Calculated properties

Calculations on interstitial Nb in Nb9O21(PO4) in I-4 with r²SCAN with HSE06 band edges (remark: further charges may be stable; By its imaginary polar vibration the perfect crystal would distort at 0 K, and these numbers are for the undistorted form) yield a no. of unpaired e⁻ (charge +3) of 2. Calculations on Fe₂SnI₈ in C2/m with r²SCAN + spin-orbit coupling yield an orbital moment of Fe with magnetisation in the [0.15 0 1] direction of 0.131 μ_B. With r²SCAN, we obtain for Ti3AuO in Cmcm an electric field gradient V_zz at Au of 31.0 ×10²¹ V/m², a η_Q(Au) of 0.24, a magnitude of the Au quadrupole coupling constant of 410 MHz and a highest Au NQR frequency of 207 MHz. Calculations on CoIr in C2/m with r²SCAN + spin-orbit coupling yield an orbital moment of Co with magnetisation in the [0.13 0 1] direction of 0.086 μ_B, an orbital moment of Ir with magnetisation in the [0.13 0 1] direction of 0.025 μ_B, an orbital moment of Co with magnetisation in the [1 0 −0.13] direction of 0.068 μ_B and an orbital moment of Ir with magnetisation in the [1 0 −0.13] direction of 0.020 μ_B. Calculations on titanium at the niobium position (Ti_Nb) in KLi₄NbO₅ in P1̄ (in the growth that favours it most) with r²SCAN with HSE06 band edges yield a defect formation energy of the +2 charge state for E_F at the valence band edge of 0.31 eV, a defect formation energy of the 0 charge state for E_F at the valence band edge of 1.42 eV and a defect formation energy of the -1 charge state for E_F at the valence band edge of 2.79 eV. With r²SCAN+rVV10, we obtain for the Mössbauer hyperfine parameters of 197Au in AgAuF₄ in C2/c a gold quadrupole splitting Δ of -2.07 mm/s, an electric field gradient V_zz at Au of -18.8 ×10²¹ V/m² and a η_Q(Au) of 0.48. Calculations on magnesium at the calcium position (Mg_Ca) in Ca₃N₂ in R3̄c (in the growth that favours it most) with r²SCAN with HSE06 band edges yield a defect formation energy of the 0 charge state for E_F at the valence band edge of 0.66 eV. Calculations on LaNiAu₂ in Cmcm with r²SCAN yield a η_Q(La) of 0.29. With r²SCAN + spin-orbit coupling, we obtain for MnIr3 in I4/mmm a MCA constant of -7.10 MJ/m³ and a magnetocrystalline anisotropy energy of -2.5 meV per magnetic atom. With r²SCAN with HSE06 band edges, we obtain for Nb on Ti's site in SrTiSiO5 in C2/c (in the growth that favours it most) (remark: further charges may be stable) a defect formation energy at mid-gap of -1.55 eV. With HSE06 + spin-orbit coupling, we obtain for p-type conduction in SrMg₂FeH₈ in P3̄m1 (remark: The holes are so heavy that they may hop rather than move in bands, which the calculation assumes) a maximum PF/τ at 300 K of 13 ×10¹⁰ W/(m K² s), a maximum PF/τ at 600 K of 13 ×10¹⁰ W/(m K² s) and a maximum PF/τ at 900 K of 13 ×10¹⁰ W/(m K² s). Calculations on the Mössbauer hyperfine parameters of 197Au in Mg₆PdAu₂ in P3̄m1 with r²SCAN yield a gold quadrupole splitting Δ of -0.15 mm/s. With r²SCAN + spin-orbit coupling, we obtain for NaGdRe₄O₁₆·4H₂O in P4̄n2 a μ_orb of Gd (spins ∥ c) of 0.013 μ_B and a m_orb(Gd) for M ∥ a of 0.013 μ_B. With r²SCAN with HSE06 band edges, we obtain for chlorine at the oxygen position (Cl_O) in HgCdO₂ in C2/m (in equilibrium with the phases into which the crystal would decompose) (remark: further charges may be stable; The perfect crystal gains by a distortion that a defect or a carrier set off in another calculation, so it is probably unstable at 0 K, and these numbers are for the undistorted form) a defect formation energy of the +1 charge state for E_F at the valence band edge of 0.06 eV. With r²SCAN+rVV10, we obtain for Ce₂OBr₃ in C2/m an average Bader charge of Ce of 1.75 e, an average Bader charge of O of -1.38 e and an average Bader charge of Br of -0.71 e. With r²SCAN+rVV10 with HSE06 band edges, we obtain for MgSe(100) deposited on PtAs₂(100) a valence band offset E_v(film) − E_v(substrate) of -1.17 eV and a conduction band offset E_c(film) − E_c(substrate) of 0.73 eV. With HSE06 + spin-orbit coupling, we obtain for n-type conduction in foordite (SnNb₂O₆) a maximum PF/τ at 900 K of 28 ×10¹⁰ W/(m K² s). With r²SCAN + spin-orbit coupling, we obtain for NbFeIrAl in F4̄3m a μ_orb of Fe (spins ∥ c) of 0.033 μ_B, a μ_orb of Ir (spins ∥ c) of 0.024 μ_B, a m_orb(Fe) for M ∥ a of 0.027 μ_B and a m_orb(Ir) for M ∥ a of 0.010 μ_B. With r²SCAN, we obtain for CaY₂Au₆ in P6/mmm an electric field gradient V_zz at Au of 33.5 ×10²¹ V/m², a η_Q(Au) of 0.50, a magnitude of the Au quadrupole coupling constant of 443 MHz and a highest Au NQR frequency of 231 MHz. Calculations on the 193Ir Mössbauer spectrum of Y4Ir in I4/m with r²SCAN yield an iridium quadrupole splitting Δ of 0.88 mm/s, an electric field gradient V_zz at Ir of 5.69 ×10²¹ V/m² and a η_Q(Ir) of 0.00. With r²SCAN+U, we obtain for Fe₃(AsO₄)₂(O₂)₄ in P1̄ a stiffness coefficient c11 of 105 GPa, a stiffness coefficient c12 of 25.1 GPa, a stiffness coefficient c13 of 32.4 GPa, a stiffness coefficient c22 of 55.2 GPa, a stiffness coefficient c23 of 31.8 GPa and a stiffness coefficient c33 of 79.5 GPa. Calculations on CaBi₂TiO₆ in R3 with r²SCAN yield an rms vibrational amplitude of calcium along a single axis at T = 298 K of 0.093 Å, an rms vibrational amplitude of bismuth along a single axis at T = 298 K of 0.098 Å, an rms vibrational amplitude of titanium along a single axis at T = 298 K of 0.081 Å and an rms vibrational amplitude of oxygen along a single axis at T = 298 K of 0.105 Å. With r²SCAN+rVV10, we obtain for Sr2Pt2Bi3 in C2/m an electric field gradient V_zz at Pt of -5.09 ×10²¹ V/m² and a η_Q(Pt) of 0.53. With r²SCAN, we obtain for IrF₄ in Fdd2 an electric field gradient V_zz at Ir of -29.1 ×10²¹ V/m², a η_Q(Ir) of 0.34, a magnitude of the Ir quadrupole coupling constant of 574 MHz and a highest Ir NQR frequency of 293 MHz. With r²SCAN, we obtain for NiPd5 in R32 a DOS at the Fermi level of 1.03 per eV per atom and a bare Sommerfeld coefficient of 14.64 mJ/(mol K²). With r²SCAN+rVV10, we obtain for KLiLaTe4 in P4/nmm a visible light transmittance of a 10 nm film of 73 %. Calculations on Mg₃Pt₃In in R3̄m with r²SCAN yield an electric field gradient V_zz at Pt of 16.0 ×10²¹ V/m² and a η_Q(Pt) of 0.04. Calculations on ScIrSi in Pnma with r²SCAN yield a magnitude of the Ir quadrupole coupling constant of 323 MHz and a highest Ir NQR frequency of 169 MHz. With r²SCAN+rVV10, we obtain for the interface between Au(111) and Si-terminated RuSi(111) a Young contact angle θ_Y of 39 deg. Calculations on n-type conduction in ZnO in P6₃mc with HSE06 + spin-orbit coupling yield a thermopower at 600 K for a doping level of 1e+18 cm⁻³ of -405 μV K⁻¹. With r²SCAN, we obtain for MgMo₂O₇ in P2₁/c (at 300 K) a phonon thermal conductivity of 1.5 W/m·K, an isotopically pure lattice thermal conductivity of 1.5 W/m·K, a lattice thermal conductivity at a crystallite size of 100 nm of 1.4 W/m·K, a phonon thermal diffusivity D_ph of 0.77 mm²/s and a heat-capacity-weighted phonon–phonon linewidth in per cent of frequency of 3.6. With r²SCAN + spin-orbit coupling, we obtain for MnC₁₂N₄H₈Se₂Cl₂ in P1̄ an orbital moment of Mn with magnetisation in the [−0.70 0.22 1] direction of 0.004 μ_B and an orbital moment of Mn with magnetisation in the [−0.13 1 −0.30] direction of 0.003 μ_B.